DFT results

compound  symmetry  system  functional  static εr
NaGeCl3  #161  (0001) biaxial strain, ε = +0.75%  PBEsol  7
Li2TiF6  #162  -  r2SCAN  10